formula & symmetry & case & functional & remark & result \\
\hline
Ge$_5$Si$_8$C & R3m & under biaxial strain of -2% in the (0001) plane & r2SCAN+rVV10 & - & density of states within about 0.4 eV of the Fermi energy 0.073 states/eV per atom \\
Cr3Pt12Al & P4/mmm & - & WC & - & density of states within about 0.4 eV of the Fermi energy 0.966 states/eV per atom; spin polarization ratio near the Fermi energy 51.90 %; maximum site-projected spin moment 2.633 μB \\
Zr$_5$Ge$_3$ & P6$_3$/mcm & under biaxial strain of -1% in the (0001) plane & r2SCAN & - & density of states within about 0.4 eV of the Fermi energy 0.498 states/eV per atom; strain energy 4.250 meV per atom; mean biaxial stress (tension positive) -3.409 GPa \\
nine-layer rhombohedral BaRuO$_3$ & - & - & MS1 & - & density of states within about 0.4 eV of the Fermi energy 0.583 states/eV per atom \\
NbW$_3$Se$_8$ & Pmm2 & - & r2SCAN+D3(BJ) & - & density of states within about 0.4 eV of the Fermi energy 0.263 states/eV per atom \\
Ag$_{12}$CuIn$_3$ & P4/mmm & -1.2% [110] uniaxial strain & PBEsol & - & density of states within about 0.4 eV of the Fermi energy 0.300 states/eV per atom; uniaxial tensile stress (negative in compression) -1.467 GPa \\
WSi2 & Pnma & +0.8% biaxial strain in the (001) plane & r2SCAN+rVV10 & - & density of states within about 0.4 eV of the Fermi energy 0.092 states/eV per atom \\
LaBiS & P4/nmm & - & PBEsol & doubtful & density of states within about 0.4 eV of the Fermi energy 0.209 states/eV per atom \\
Hf$_5$Sb$_4$ & P6$_3$/mcm & - & LDA & - & density of states within about 0.4 eV of the Fermi energy 0.571 states/eV per atom \\
RuCoNi$_2$Si$_8$ & R-3m & - & r2SCAN+rVV10+SOC & - & density of states within about 0.4 eV of the Fermi energy 0.247 states/eV per atom \\
ordered Hf$_{0.75}$Ti$_{0.25}$SSe & P-3m1 & under biaxial strain of +0.5% in the (0001) plane & vdW-DF-cx & - & density of states within about 0.4 eV of the Fermi energy 0.163 states/eV per atom \\
MnCo$_2$Al$_2$Ga$_2$ & F222 & - & LDA (VWN) & - & density of states within about 0.4 eV of the Fermi energy 0.661 states/eV per atom; spin polarization ratio near the Fermi energy -31.54 %; maximum site-projected spin moment 1.361 μB \\
Ta$_4$GaB & P4/mcc & - & HSE06 & - & density of states within about 0.4 eV of the Fermi energy 0.369 states/eV per atom \\
Rh2Ni4In7Sn & Pm & on the lattice of Rh2Pt4In7Sn & r2SCAN & - & density of states within about 0.4 eV of the Fermi energy 0.625 states/eV per atom \\
Sb$_5$GaP$_5$As & Pmm2 & using the In$_5$GaP$_5$As cell parameters & r2SCAN+D3(BJ)+SOC & - & density of states within about 0.4 eV of the Fermi energy 0.470 states/eV per atom \\
Hf$_2$Ta$_3$Si$_4$ & P2$_1$/c & - & PBEsol & - & density of states within about 0.4 eV of the Fermi energy 0.340 states/eV per atom \\
Ti$_5$Co$_6$Cu & Immm & - & vdW-DF & - & density of states within about 0.4 eV of the Fermi energy 0.908 states/eV per atom \\
Pb4Si7C & Pm & on the lattice of Sn4Si7C & PBEsol & - & density of states within about 0.4 eV of the Fermi energy 0.241 states/eV per atom \\
MgCrRh$_4$Ga$_2$ & P4/mmm & - & LDA & - & density of states within about 0.4 eV of the Fermi energy 0.560 states/eV per atom; maximum site-projected spin moment 2.383 μB \\
Ga$_5$AlN$_3$P$_3$ & P3m1 & using the Ga$_5$AlN$_3$As$_3$ cell parameters & HSE06 & - & density of states within about 0.4 eV of the Fermi energy 0.038 states/eV per atom \\
Au$_6$Sn$_2$Bi$_3$Sb & Amm2 & - & optB88-vdW & - & density of states within about 0.4 eV of the Fermi energy 0.439 states/eV per atom \\
ordered ScTe$_{0.75}$Se$_{0.25}$ & Pm-3m & ordered Imma structure with 50% unlike-atom pairs & WC & - & density of states within about 0.4 eV of the Fermi energy 0.854 states/eV per atom \\
NbW$_3$Se$_5$Te$_3$ & P3m1 & - & optB88-vdW & - & density of states within about 0.4 eV of the Fermi energy 0.262 states/eV per atom \\
Ni$_2$BiCuIn$_8$ & P422 & - & optPBE-vdW & - & density of states within about 0.4 eV of the Fermi energy 0.511 states/eV per atom \\
Hf4TiSe5Te5 & P3m1 & -0.75% uniaxial strain along [1-100] & r2SCAN+rVV10 & - & density of states within about 0.4 eV of the Fermi energy 0.262 states/eV per atom; strain energy 0.393 meV per atom; uniaxial tensile stress (negative in compression) -0.614 GPa \\
CoRuNi2Cu8 & I4/mmm & - & PBEsol & - & density of states within about 0.4 eV of the Fermi energy 0.844 states/eV per atom; spin polarization ratio near the Fermi energy -11.34 %; Voigt–Reuss–Hill shear modulus 69.53 GPa; polycrystalline Young's modulus (Hill) 186.3 GPa; elastic constant C$_{11}$ 241.8 GPa; elastic constant C$_{12}$ 176.7 GPa \\
Fe$_2$CoNiGe$_8$ & Immm & - & LDA & - & density of states within about 0.4 eV of the Fermi energy 0.438 states/eV per atom; spin polarization ratio near the Fermi energy 12.35 %; maximum site-projected spin moment 0.482 μB \\
C$_8$H$_6$N$_2$O$_2$Te$_4$ & P-1 & at p = 8 GPa & TASK & - & density of states within about 0.4 eV of the Fermi energy 0.034 states/eV per atom \\
ordered AlP$_{0.5}$As$_{0.5}$ & P-3m1 & - & WC & - & density of states within about 0.4 eV of the Fermi energy 0.195 states/eV per atom \\
ordered NiS$_{0.5}$Se$_{0.5}$ & P-4m2 & - & PBEsol & - & density of states within about 0.4 eV of the Fermi energy 0.683 states/eV per atom \\
Zn2SbFe3O8 & R-3m & - & PBEsol & - & density of states within about 0.4 eV of the Fermi energy 0.450 states/eV per atom; spin polarization ratio near the Fermi energy -82.04 %; Voigt–Reuss–Hill shear modulus 55.90 GPa; polycrystalline Young's modulus (Hill) 150.4 GPa; elastic constant C$_{11}$ 220.2 GPa; elastic constant C$_{12}$ 125.4 GPa \\
Ti$_3$RuCoCu & I4/mmm & under biaxial strain of -1.5% in the (001) plane & r2SCAN & - & density of states within about 0.4 eV of the Fermi energy 0.759 states/eV per atom; spin polarization ratio near the Fermi energy 19.49 %; maximum site-projected spin moment 1.356 μB; strain energy 4.596 meV per atom; mean biaxial stress (tension positive) -3.403 GPa \\